DFT results

At the r²SCAN+rVV10 level, α-cristobalite SiO2(101) with 4.9 single silanols per nm², after adsorbing 4.9 HCl per nm² (1.63 nm² cell) (remark: from a provisional projection) shows an arithmetic mean of the H-Cl ICOHP over added H atoms bonded to 1 Cl of -6.91 eV and a mean hydrogen–chlorine bond order (ICOBI) for added hydrogen bound to 1 Cl of 0.76. According to r²SCAN, a zinc-for-titanium substitution in antiferrodistortive strontium titanium trioxide (charge state -2) (remark: such values missed their lab check, which had only other elements) has an initial-state Sr 3d core-level shift (CLS) in binding energy vs. pristine bulk, mean over 4 atoms 3.3 Å from the defect centre of 0.07 eV, an initial-state Sr 3d core-level shift (CLS) in binding energy vs. pristine bulk, mean over 4 atoms 3.4 Å from the defect centre of 0.07 eV and an initial-state Ti 2p core-level shift (CLS) in binding energy vs. pristine bulk, mean over 6 atoms 3.9 Å from the defect centre of -0.29 eV. According to LAK with a full core hole on r²SCAN geometries, an O atom (neighbours Zn at 2.00 Å (which has 4 O), Zn at 2.06 Å (4 O), In at 2.16 Å (6 O), In at 2.32 Å (5 O)) in amorphous ternary oxide containing indium and zinc in a mole ratio of 1 to 1 (defect-free quenched configuration #2, spectral broadening 1 eV, measured ZnO peak used as the energy calibration standard) (remark: such values missed their lab check; a learned potential made the glass) has a leading-edge position of the O K-edge XAS at σ_abs = 0.25 Mb of 531.42 eV, an E_centroid (O K-edge XAS, 528–548 eV) of 538.15 eV, a position of the 1st of 3 absorption peaks at the O K edge of 533.7 eV, an energy of the 2nd of 3 peaks in the O K-edge XANES of 536.3 eV and an O K-edge XAS peak energy E_peak (3rd of 3) of 540.1 eV. According to r²SCAN+rVV10, Zn and W co-doped wurtzite AlN (12.5% and 4.17% of cation sites, respectively) (cell and ions relaxed to zero stress, single Al₄₀Zn₆W₂N₄₈ SQS cell) has an open-circuit LA velocity along c, vL^D of 9.28 km/s. At the ωB97M-V//ωB97X-D3(BJ) level, gaseous PbCl2 (name: lead dichloride) shows a contribution of chlorine 3p atomic orbitals to the molecular orbital that loses an electron on vertical ionization of 70 %, a contribution of lead 6s atomic orbitals to the molecular orbital that loses an electron on vertical ionization of 16 %, a contribution of lead 6p atomic orbitals to the molecular orbital that loses an electron on vertical ionization of 12 % and a root-mean-square orbital radius r_rms of the electron removed by vertical ionization of 2.2 Å. At the HISS level, O-vacancy defect near the interface of an amorphous Al₂O₃ film on amorphous InGaZn₄O₇ (site with 1 Al, 1 Ga and 2 Zn neighbors in amorphous Al₂O₃, 0.2 Å away from interface 1) (remark: one site in one model; a nearby site is lower; a lower state of another sort isn't counted; not converged with the cell's size; a lower structure may be missing; the same calculation in HSE06 missed its lab check) shows a thermodynamic charge-state transition energy (+2/0) measured from the valence band top of amorphous InGaZn₄O₇ of 3.15 eV. According to transition-state theory on optB88-vdW//r²SCAN+rVV10, the reaction Hf(NEtMe)4 → Hf(NEtMe)3* + NEtMe* (Hf(NEtMe)4 = tetrakis(ethylmethylamido)hafnium) at a full inhibitor layer of acetic acid (bound by AcOH → C2H3O2* + ½ H2; 7.6 per nm²), less one molecule per cell, on clean ruthenium (0001) surface (surface cell area 1.57 nm², p = 10 Pa) (remark: not checked against measurements; from a constrained structure, not a true saddle; the final products' energy is unknown; with estimated vibrations) has a log10(net TOF / s⁻¹) at 150 °C, without competing reactions of -41.0, a log10(net TOF / s⁻¹) at 250 °C, without competing reactions of -34.5 and a log10(net TOF / s⁻¹) at 350 °C, without competing reactions of -30.0. According to HSE06 on r²SCAN geometries, an O atom (bonded to 2 Ga and 1 Zn; 2.70 Å from the defect) at an O vacancy holding one H (charge +1; as H on metal; the missing O was bonded to 2 In, 1 Ga and 1 Zn; nearest metals In at 2.0 Å, Zn at 2.2 Å, In at 2.8 Å, Ga at 3.3 Å and Ga at 3.5 Å) in a-InGaZnO₄ model prepared by cooling at 270 K/ps (remark: such values missed their lab check; a learned potential made the glass; includes a lasting rearrangement of the glass) has a nuclear quadrupole coupling constant C_Q of ¹⁷O of 5.34 MHz. According to transition-state theory on ωB97M-V//PBE0-D3(BJ), the gas-phase reaction InMe2Et → InHMe2 + C2H4 (remark: not checked against measurements) has a log10 k_uni (s⁻¹) in the high-pressure limit at 200 °C of -5.4, a log10 k_uni (s⁻¹) in the high-pressure limit at 300 °C of -2.3 and a log10 k_uni (s⁻¹) in the high-pressure limit at 400 °C of -0.2. At the rev-vdW-DF2//r²SCAN+rVV10 level, the etch step *NbBr2 + *Br → NbBr3(g) (the Nb is an adatom, and takes Br from the terrace) on Nb(110) with 3.3 Br/nm² on the terrace (1.23 nm² surface cell) (remark: not checked against measurements) shows a reaction energy excluding product desorption of 0.16 eV. At the r²SCAN+rVV10//rev-vdW-DF2 level, the formation of CH₂CH* and H* from adsorbed CH₃CH on (010)-oriented ScSi with Sc/Si surface termination (Miller indices for c < a < b) (remark: not checked against measurements) shows a ΔE of reaction with adsorbates at infinite separation of -0.40 eV. According to HSE06, D024 ZrPt3 (P63/mmc) (r2SCAN structure) has a ⟨vF⟩ of 6.50 ×10⁵ m/s. At the RPBE + transition-state theory with r²SCAN vibrations level, aluminum-on-gold-site plus gold monovacancy pair in cubic AuAl₂ (gold dialuminide) (Fm3̄m, No. 225) (remark: the same calculation in r2SCAN missed its lab check on diffusion in compounds) shows a log10 Dd (Dd in cm²/s, diffusivity of the defect itself, T = 300 °C) of -12.9. At the scalar-relativistic PBE0 level, an isolated pair of neutral Mo and W atoms (lowest electronic state found, relative to the separate atoms) (remark: not checked against measurements) shows an energy relative to the separated atoms at R = 0.35 Å of 10388.1 eV, an energy relative to the separated atoms at R = 0.4 Å of 7117.6 eV, an energy relative to the separated atoms at R = 0.45 Å of 4976.8 eV, an energy relative to the separated atoms at R = 0.5 Å of 3499.9 eV, an energy relative to the separated atoms at R = 0.6 Å of 1850.1 eV and an energy relative to the separated atoms at R = 0.7 Å of 1053.7 eV. According to r²SCAN, Ca:Hf₀.₅Zr₀.₅O₂ in the antipolar Pbca phase, 3.12 cation% Ca, with compensating V_O on 1.56% of O sites (εxx = εyy = +1% referred to the polar phase's (001) plane, this phase's own lowest-energy orientation, one SQS realization, Zr₁₆Hf₁₅CaO₆₃) (remark: not checked against measurements) has a smallest of the three pseudocubic lattice parameters of 5.002 Å, an intermediate pseudocubic lattice parameter of 5.106 Å and a longest edge of the pseudocubic cell of 5.322 Å. According to one-shot HSE06 on r²SCAN+rVV10 orbitals and geometries, an isolated slab of 6 cation layers cut parallel to the (001) plane of β-Ga₂O₃ (space group C2/m) (indexed on a 12.2 × 3.0 × 5.8 Å cell, 2×1 cell, with 2 × (O replaced by NH) on each face per 37 Å² cell) (remark: this method missed its lab check; sensitive to the arrangement of H; the k-mesh can miss a band edge) has a depth of the bulk valence band maximum below the average of the two surface vacuum levels of 8.20 eV.